DFT results

LiBiCl2Br2 [Cmmm], freestanding sheet, 1L / PBE+D3(BJ) / mean distance to the nearest neighbour: 2.672 Å / height between the outermost atoms: 4.202 Å / lattice constant a: 3.939 Å / lattice constant b: 8.582 Å
CdHgS2 [P3m1], (11-20) surface, 6.2 Å film / PBEsol / mean distance to the nearest neighbour: 2.461 Å / distance between the film's outermost nuclei: 4.408 Å / shortest distance between two atoms: 2.418 Å
(010)-oriented Ti2GeSi3 surface [P2/c], 8.3 Å slab / PBEsol / mean distance to the nearest neighbour: 2.526 Å / distance between the film's outermost nuclei: 7.342 Å / shortest distance between two atoms: 2.503 Å
(100)-oriented Pt2GaSb surface [Pmn21], 3.8 Å slab / PBEsol / mean distance to the nearest neighbour: 2.542 Å / distance between the film's outermost nuclei: 3.045 Å / shortest distance between two atoms: 2.508 Å
(010)-oriented Sn2Ge3S2Te3 surface [Cm], 8.3 Å slab / PBEsol / mean distance to the nearest neighbour: 2.665 Å / distance between the film's outermost nuclei: 6.569 Å / shortest distance between two atoms: 2.444 Å
(100)-oriented LiP5 surface [Pna21], 10.5 Å slab / PBE / mean distance to the nearest neighbour: 2.273 Å / distance between the film's outermost nuclei: 9.177 Å / shortest distance between two atoms: 2.196 Å
(110)-oriented Fe3Si surface [Fm-3m], 4.0 Å slab / PBE / mean distance to the nearest neighbour: 2.414 Å / distance between the film's outermost nuclei: 2.351 Å / shortest distance between two atoms: 2.406 Å
(010)-oriented GeSiN2O surface [Cc], 8.6 Å slab / PBE / mean distance to the nearest neighbour: 1.694 Å / distance between the film's outermost nuclei: 7.193 Å / shortest distance between two atoms: 1.624 Å
GaAlNAs [P3m1], (11-20) surface, 7.2 Å film / PBE / mean distance to the nearest neighbour: 2.014 Å / distance between the film's outermost nuclei: 6.684 Å / shortest distance between two atoms: 1.815 Å
(111)-oriented cubic SrF2 surface, 16.6 Å slab / r2SCAN / mean distance to the nearest neighbour: 2.499 Å / distance between the film's outermost nuclei: 15.00 Å / shortest distance between two atoms: 2.490 Å
(001)-oriented FeCo4 surface [C2/m], 15.8 Å slab / PBEsol / mean distance to the nearest neighbour: 2.400 Å / distance between the film's outermost nuclei: 14.48 Å / shortest distance between two atoms: 2.356 Å
Y2In [P63/mmc], (10-10) surface, 9.2 Å film / PBEsol / mean distance to the nearest neighbour: 3.092 Å / distance between the film's outermost nuclei: 7.641 Å / shortest distance between two atoms: 2.987 Å
(11-20)-oriented Al2BAs3 surface [P3m1], 3.8 Å slab / PBE / mean distance to the nearest neighbour: 2.210 Å / distance between the film's outermost nuclei: 2.666 Å / shortest distance between two atoms: 1.990 Å
beta-Sn3N4 [P63/m], (0001) surface, 3.4 Å film / PBEsol / mean distance to the nearest neighbour: 2.016 Å / distance between the film's outermost nuclei: 3.027 Å / shortest distance between two atoms: 2.002 Å
Sc2InN3, (001) surface slab, ~10 Å thick ({110} of the parent cubic lattice), outermost Sc replaced by Al / PBEsol / mean distance to the nearest neighbour: 2.066 Å / height between the outermost atoms: 7.824 Å / distance from a replaced site to the nearest atom of the rest of the film: 1.962 Å
anti-CdI2-type Ti2O [P-3m1], (10-10) surface, 7.7 Å film / PBE / mean distance to the nearest neighbour: 2.063 Å / distance between the film's outermost nuclei: 6.436 Å / shortest distance between two atoms: 1.999 Å